DFT results

Compound & Symmetry & Case & Functional & Remark & Result \\
\hline
gas-phase ligand exchange Ru(Me-amd)2(CO)2 + AlH3 → RuH(Me-amd)(CO)2 + AlH2(Me-amd) & - & Me-amd: N,N'-dimethylacetamidinate & ωB97X-D3(BJ) & - & interatomic distance R(Al-N) of the newly created bond in the second product 1.93 Å; Mayer bond order of the new Al-N bond in the second product 1.31; Hirshfeld partial charge q(Al) in the second product 0.39 e \\
Si(100)-(2×1) surface with every surface dimer terminated by one H per atom & - & etch step (*Si)2(*SiH)SiF + HF(g) + H2O(g) → (*Si)(*SiH)SiF2 + *SiH + H2O(g) (HF breaking the Si-Si back bond, with H2O as the proton's relay), surface unit cell of 1.18 nm² & ωB97M-V//r2SCAN+rVV10 & r2SCAN+rVV10 missed its lab check on barriers; a higher saddle may lie on the way; the saddle covers only a later part of the step & E$_a$ from the adsorbed state 1.44 eV; E$_{TS}$ − E$_{separated}$ reactants 0.57 eV \\
bare Mo(110) & - & reaction Mo(CO)6 → Mo(CO)5* + CO* at a full inhibitor layer of pivalic acid (bound by tBuCOOH → C5H9O* + O* + ½ H2; 2.6 per nm²), 1.54 nm² cell & r2SCAN+rVV10 & - & QTAIM charge of the reacting C atom at the transition state 0.73 e \\
CH$_3$C(C)CHC(CH$_3$)CH$_2$O* → CH$_3$C(C)CHC(CH$_3$)CHO* + H* on Ru(0001) & - & - & harmonic transition-state theory on rev-vdW-DF2 & this method missed its lab check on barriers & log₁₀ of the forward rate constant k$_f$ (s⁻¹) at 200 °C 7.9; log₁₀ of the forward rate constant k$_f$ (s⁻¹) at 300 °C 8.9; log₁₀ of the forward rate constant k$_f$ (s⁻¹) at 400 °C 9.6; log₁₀(k_−1/s⁻¹), reverse step, per site with θ = 1 for each reacting adsorbate, T = 300 °C 4.3 \\
non-crystalline AlF$_3$ & - & reaction Al(Me2amd)2* + F* + H(Me2amd)(g) → Al(Me2amd)3* + HF(g) (Me2amd = N,N'-dimethylacetamidinate) at a top Al atom (originally bonded to 5 F), surface unit cell of 1.39 nm² & HSE06-D3(BJ)//r2SCAN+rVV10 & not checked against measurements; a state may be metastable; one site of one small amorphous model & ligand-uptake reaction energy 1.31 eV \\
rearranged form of amorphous SiO2 with F & - & one impact of a neutral 25 eV Ar atom, incident along the normal, on a line that passes 0.81 Å from F at the top and 1.47 Å from Si 1.3 Å below the top, slab at 0 K & r2SCAN+rVV10 on r2SCAN geometries & not checked against measurements; one trajectory, not a mean; a learned potential made the glass & reaction energy for initial slab + free projectile → relaxed slab + outgoing species at rest 2.87 eV \\
amorphous In-Ga-Zn oxide (In:Ga:Zn = 3:1:2) & - & O atom (bonded to 2 In and 2 Zn at 1.90 to 2.18 Å), defect-free, quenched sample 6 & HSE06 on r2SCAN geometries & such values missed their lab check; a learned potential made the glass; the sign means little, as η is near 1 & ¹⁷O quadrupolar coupling constant C_Q -2.32 MHz \\
adsorbate-free m-HfO$_2$($\bar{1}$11) & - & ligand transfer O* + SF4 → O-SF3* + F*, which hands F to a top Hf atom (originally bonded to 6 O), surface unit cell of 1.31 nm² & rev-vdW-DF2//r2SCAN+rVV10 & not checked against measurements & ΔE$_{rxn}$ (separated reactants → product) -1.63 eV; ΔE (separated reactants → product, best site) -1.70 eV \\
RuAl thermal ALD (Ru(CO)$_5$/purge/AlH$_3$(N(CH$_3$)$_3$)/purge) on Al-terminated RuAl(100) & - & doses: 10 Pa for 2 s then 100 Pa for 10 s, with 5 s purges & a mean-field microkinetic model on rev-vdW-DF2 (worse than guessing on published processes) & this model missed its lab check; growth from the precursor alone may be false; the model has no sink for the precursor's carbon, so any that stays limits growth; some by-products' volatility is assumed; unlimited, CVD-like growth from an endless supply of gas, off the film's composition, with solid C favoured; the co-reactant alone keeps depositing its own metal & net Al loading per cycle at T = 400 °C 120000 atoms/nm²; net Ru loading per cycle at T = 400 °C 0.16 atoms/nm² \\
the reaction AlH3(N(CH3)3)* → AlH2(N(CH3)3)* + H* on Rh(111) & - & - & optB88-vdW//rev-vdW-DF2 & the same calculation in rev-vdW-DF2 missed its lab check; it probably has a faster way to split & E$_{TS}$ − E$_{IS}$, with the adsorbed reactant as initial state 0.05 eV; TS energy vs. gas-phase reactant -3.78 eV \\
gaseous ScCl3(C2H4) & - & name: trichloro(ethylene)scandium & binary-encounter-Bethe (BEB) theory on Hartree-Fock orbitals with an ωB97M-V threshold & not checked against measurements; Hartree-Fock's electronic state may differ from DFT's & total electron ionization cross section at 100 eV 16.4 Å²; total electron ionization cross section at 200 eV 12.8 Å²; total electron ionization cross section at 500 eV 7.47 Å²; total electron ionization cross section at 1000 eV 4.51 Å² \\
aqueous [Sn(HPO4)(H2O)3] & - & distorted seesaw, singlet, ligand bound by 1 phosphoryl O, protonated at phosphoryl O; ligand, in any protonation state: phosphate & ωB97M-V/SMD//B3LYP-D4 with no outer waters & - & Wiberg bond order from Sn to the ligand's phosphoryl O 0.53; smallest Wiberg bond order among the Sn–OH2 bonds 0.23; max. WBI(Sn–OH2) 0.36 \\
I adsorbed on the Si-terminated (112) surface of tetragonal MoSi$_2$ with 19.4 preadsorbed Mo atoms per nm² & - & 1.24 nm² surface supercell & RPBE//rev-vdW-DF2 & the same calculation in rev-vdW-DF2 missed its lab check on clean surfaces; the surface itself rearranges; the layer rearranges into a lower form than its reference & adsorption energy E$_{ads}$ (negative = bound) -3.80 eV; change in E$_{ads}$ with respect to the pristine surface (positive = less strongly bound) -1.48 eV \\
low-density amorphous InGaZnO$_4$ (5.24 g/cm³) & - & O atom (bonded to 2 In, 1 Ga and 1 Zn; 2.76 Å from the defect) at an O vacancy (charge +2; the missing O was bonded to 1 In, 1 Ga and 2 Zn; nearest metals In at 2.3 Å, Zn at 2.4 Å, Zn at 2.5 Å, Ga at 2.8 Å and Zn at 3.4 Å) & HSE06 on r2SCAN geometries & such values missed their lab check; a learned potential made the glass & ¹⁷O quadrupolar coupling constant C_Q -2.96 MHz \\
α-Al2O3 & R-3c & Si on Al's site next to a vacancy of Al, charge -1, spin 1/2, about C1 symmetry, nucleus: Al with 6 O at 1.83 to 1.97 Å, 1.87 Å from the atom with the most spin & HSE & - & ²⁷Al C$_Q$ -1.68 MHz; EFG asymmetry parameter η 0.28; ∫(ρ↑ − ρ↓) dV over the atom's Voronoi cell -0.007 electrons; s-projected spin magnetization within the atom's PAW sphere -0.003 electrons; p-projected spin magnetization within the atom's PAW sphere -0.005 electrons; d-orbital spin population in the atom's PAW sphere -0.001 electrons \\
NH$_2$/NH-terminated amorphous Si$_3$N$_4$ (4.3 NH$_2$/nm², 4.3 NH/nm²) & - & reaction [C5H8O2]H* + RuO4 → [C5H8O2]ORuO2(OH)* at a full inhibitor layer of pivalic acid (bound by tBuCOOH + NH2* → C5H9O2* + NH3; 3.4 per nm²), less one molecule per cell,, 1.16 nm² surface unit cell, gas-phase pressure of 10 Pa & transition-state theory on rev-vdW-DF2//r2SCAN+rVV10 & not checked against measurements; an unconfirmed saddle; its edge-sharing tetrahedra may be unusually reactive; one patch of a glass that a learned potential made; the slab has a lower form; with estimated vibrations & lg(r$_{net}$ / s⁻¹) per site, competing pathways excluded, T = 150 °C -6.9; lg(r$_{net}$ / s⁻¹) per site, competing pathways excluded, T = 250 °C -5.5; lg(r$_{net}$ / s⁻¹) per site, competing pathways excluded, T = 350 °C -5.0 \\
Co(acac)2 adsorbed on Co/Si-terminated CoSi2(110) & - & acac: acetylacetonate & r2SCAN+rVV10//rev-vdW-DF2 & the same calculation in rev-vdW-DF2 missed its lab check; may be bound too weakly, as this method favours another spin & adsorption energy E$_{ads}$ (negative = bound) -3.24 eV; formation energy (reference phases: Co(s), CH$_4$(g), H$_2$O(g), H$_2$(g)) 9.14 eV \\
the aqueous cleavage of the Si-O bond of Si(OH)F2-OH by HF with H3O⁺ & - & 3 further explicit waters, etchant at 1 mol/L, its parts already together, associative path & ωB97M-V/SMD//B3LYP-D4 & this method missed its lab check; the change with temperature is unreliable & free energy of activation ΔG$_{act}$ (80 °C, max. rise from reactants or any prior minimum) 56.2 kJ mol⁻¹; lg(k/s⁻¹) per bond from Eyring theory at 80 °C and c(preassociated etchant) = 1 mol/L 4.6 \\
polar orthorhombic (Pca21) Hf0.5Zr0.5O2 with N on 3.12% of the anion sites and compensating vacancies on 1.56% of the O sites & - & stress-free, one quasi-random Hf16Zr16O61N2 cell & r²SCAN & not checked against measurements & cell parameter a 5.262 Å; lattice constant b 5.053 Å; unit-cell parameter c 5.096 Å \\
reaction CCHCHCCHC* → CCHCHC* + CHC* on C49-TiSi2(021) & - & - & non-spin-polarized r2SCAN+rVV10//rev-vdW-DF2 in VASP & the same calculation in rev-vdW-DF2 missed its lab check; these minima needn't be the lowest & forward reaction barrier relative to the local minimum directly before the TS 1.143 eV; reverse activation energy relative to the adjacent product-side local minimum 0.117 eV \\
clean (100)-oriented TiN surface & - & full inhibitor layer of butylamine (bound by BuNH2 → C4H10N* + ½ H2), supercell area 1.78 nm², surface density 5.6 molecules per nm² & r2SCAN+rVV10 & - & mean d(N-Ti) of the bonds to the surface 1.93 Å; mean Q$_{Bader}$ of a molecule's largest adsorbed fragment -0.51 e; change in surface dipole moment per simulation cell from the uninhibited surface (positive when its positive end faces outward) -0.14 e Å \\
w-AlN(0001) capacitor (Pt(111) electrodes, shorted, V = 0) & - & thickness = 12 cation planes, misfit strain applied to the fcc Pt electrodes, abrupt interfaces and a single domain assumed & RPBE on r2SCAN+rVV10 geometries & not checked against measurements; an electrode reconstructed & out-of-plane E-field in the film (negative if depolarizing) -0.2 MV/cm \\
NiSi & Pnma & vacancy-mediated migration of Mg, at a Si lattice site with a paired Si vacancy, cell axes ordered b < a < c, rich limits bounded by the pure elements or by spontaneously forming vacancies, no competing compounds included & optB86b-vdW on r2SCAN geometries & the same calculation in r2SCAN missed its lab check; an upper bound; diffusion in real samples may be far faster & Q with thermal equilibrium vacancies (Ni-rich limit) 2.20 eV; Q with thermal equilibrium vacancies (Si-rich limit) 3.18 eV \\
rutile TiO2 & P42/mnm & interstitial Na & r2SCAN with HSE06 band edges + a polaron self-interaction correction & a lower state may be missing; the host's gap is unsure & (+/0) defect level above the top of the valence band 3.25 eV; (+/0) defect level below the bottom of the conduction band 0.13 eV \\